DFT (r2SCAN) gives ScPt2Zn2Ga2 [R-3m] an elastic stiffness constant C11 of 200 GPa, an elastic stiffness constant C12 of 128 GPa, an elastic stiffness constant C13 of 84.8 GPa, an elastic stiffness constant C33 of 214 GPa, an elastic stiffness constant C44 of 23.3 GPa and an elastic stiffness constant C14 of -14.8 GPa.
r2SCAN+rVV10 predicts that tetragonal Cs3SbBr6 [P4_2/m, no. 84] has an enthalpy of formation of -1.6 eV per atom.
r2SCAN shifted to the HSE06 gap predicts that CaAg2Se2 [P-3m1] has an ordinary index n_o at 589 nm (E ⊥ c) of 2.78 and a refractive index for 589 nm light polarised parallel to the c-axis of 2.95.
DFT (r2SCAN) predicts that tetragonal lanthanum manganese silicide LaMn2Si2 [I4/mmm, no. 139] has a V_zz at the La nucleus of 0.82 ×10²¹ V/m², an EFG asymmetry (La) of 0.00, an absolute value of the nuclear quadrupole coupling constant of lanthanum of 4.11 MHz, a highest NQR transition frequency for La of 0.881 MHz, a V_zz at the Mn nucleus of -0.33 ×10²¹ V/m² and an EFG asymmetry (Mn) of 0.00.
r2SCAN+rVV10 predicts that Sr2SnSe3 [Immm] has a G-modulus of 28.2 GPa, an elastic modulus (E) of 71.1 GPa, a Poisson ratio of 0.26, a mass density of 4.99 g/cm³, an incompressibility K of 49.3 GPa and a universal anisotropy factor A_U of 1.5.
r2SCAN+rVV10 predicts that Gd(SH)2Cl [P21/m] has a magnetic moment at the Gd site of 6.99 μB.
DFT (r2SCAN) gives CaPdGa5 [P4/mmm] a real part of the dielectric constant at a wavelength of 633 nm of -15 and an absorptive part ε_2 of the complex permittivity for 633 nm light of 29.
DFT (r2SCAN) predicts that Ca3Au4 [R-3] has an elastic stiffness constant C11 of 81.1 GPa, an elastic stiffness constant C12 of 45.5 GPa, an elastic stiffness constant C13 of 50.5 GPa, an elastic stiffness constant C33 of 70.9 GPa, an elastic stiffness constant C44 of 22.9 GPa and an elastic stiffness constant C14 of -1.5 GPa.
DFT (r2SCAN) predicts that trigonal ordered Rb1.5Na0.5TeO3 [P-3m1, no. 164] has an average volume per atom of 21 Å^3/atom.
DFT (r2SCAN) gives the 193Ir Mössbauer spectrum of Ir2ZrAl [P4/mmm] a δ_IS (Ir, rel. to Ir metal) of 0.44 mm/s.
DFT (r2SCAN) gives monoclinic Cu3PSe3S [Cm, no. 8] a bulk modulus B of 76 GPa.
DFT (r2SCAN) gives monoclinic scandium zirconium carbide Sc2Zr3C4 [C2/m, no. 12] a slope of ln(magnetic moment) vs. ln(volume) of 4.75 and an incompressibility K of 157 GPa.